Crystal; Case; Theory; Remark; Ga-F distance at the transition state, a bond that the reaction breaks, shorter of two [Å]; Ga-F distance at the transition state, a bond that the reaction breaks, longer of two [Å]; Lower bound on the imaginary-mode wavenumber of the transition state [cm⁻¹]
bare GaSb(110); "etch step (*F)2GaF2 → the surface without it + GaF3(g) (GaF3 leaving; once the site has reacted with 3 F2), 1.58 nm² cell"; r²SCAN+rVV10; "other bonds change too; the saddle covers only part of the step"; 1.87; 2.79; 85